According to DFT-r2SCAN, cubic Mg-Zr-Ir-Al compound MgZrIrAl in F-43m has a computed minimum direct band gap with spin-orbit coupling of 1.65 eV.
According to DFT-r2SCAN, U2SiO8·2H2O in Fddd has a computed minimum direct band gap with spin-orbit coupling of 2.03 eV.
According to r²SCAN+rVV10, monoclinic rubidium potassium thallium iodide Rb3KTl2I6 in C2/m has a computed minimum direct band gap with spin-orbit coupling of 3.41 eV.
According to DFT-r2SCAN, rhombohedral barium strontium osmium oxide Ba2SrOs3O12 in R-3m has a computed minimum direct band gap with spin-orbit coupling of 0.26 eV.
According to r²SCAN+rVV10, tetragonal rubidium sodium tantalum selenide RbNa2TaSe4 in I-42m has a computed minimum direct band gap with spin-orbit coupling of 2.27 eV.
At the r²SCAN+rVV10 level, monoclinic calcium lead cadmium chloride Ca2PbCdCl8 in P2/m shows a computed minimum direct band gap with spin-orbit coupling of 3.91 eV.
According to r²SCAN+rVV10, YPoBr in Pmmn has a computed minimum direct band gap with spin-orbit coupling of 0.94 eV.
At the DFT-r2SCAN level, orthorhombic barium calcium tin oxide BaCaSn2O6 in Pmc2_1 shows a computed minimum direct band gap with spin-orbit coupling of 2.48 eV.
According to r²SCAN+rVV10, rhombohedral Pb4SeS3 in R-3m has a computed minimum direct band gap with spin-orbit coupling of 0.08 eV.
At the r²SCAN+rVV10 level, scheelite-type NH4ReO4 shows a computed minimum direct band gap with spin-orbit coupling of 4.59 eV.
At the DFT-r2SCAN level, monoclinic Hf(Se2O5)(SeO4) in Cc shows a computed minimum direct band gap with spin-orbit coupling of 4.31 eV.
At the r²SCAN+rVV10 level, KCdICl2 in Cmcm shows a computed minimum direct band gap with spin-orbit coupling of 2.92 eV.
According to r²SCAN+rVV10, Tl2BeSnS4 in I-4 has a computed minimum direct band gap with spin-orbit coupling of 2.24 eV.
According to DFT-r2SCAN, orthorhombic thallium iridium fluoride Tl3IrF6 in Immm has a computed minimum direct band gap with spin-orbit coupling of 1.56 eV.
According to r²SCAN+rVV10, rhombohedral Cu2TeBr6 in R-3 has a computed minimum direct band gap with spin-orbit coupling of 1.23 eV.
According to r²SCAN+rVV10, Rb2SrPbCl6 in P21/c has a computed minimum direct band gap with spin-orbit coupling of 4.01 eV.
According to DFT-r2SCAN, Ca7H12I2 in P-6 has a computed minimum direct band gap with spin-orbit coupling of 3.94 eV.
At the r²SCAN+rVV10 level, trigonal cesium thallium mercury chloride CsTlHgCl6 in P312 shows a computed minimum direct band gap with spin-orbit coupling of 2.55 eV.
According to DFT-r2SCAN, monoclinic mercury phosphide HgP2 in P2_1/c has a computed minimum direct band gap with spin-orbit coupling of 0.44 eV.
According to DFT-r2SCAN, monoclinic Sb2(SO4)3 in P2_1/c has a computed minimum direct band gap with spin-orbit coupling of 4.66 eV.
At the DFT-r2SCAN level, ZnGeTeO6 in P-31c shows a computed minimum direct band gap with spin-orbit coupling of 2.92 eV.
According to r²SCAN+rVV10, orthorhombic calcium gallium telluride CaGa2Te4 in Cccm has a computed minimum direct band gap with spin-orbit coupling of 0.71 eV.
At the DFT-r2SCAN level, triclinic potassium mercury zinc hydride K2HgZn2H6 in P-1 shows a computed minimum direct band gap with spin-orbit coupling of 3.39 eV.
According to DFT-r2SCAN, K4Mg2PbSn in Amm2 has a computed minimum direct band gap with spin-orbit coupling of 0.39 eV.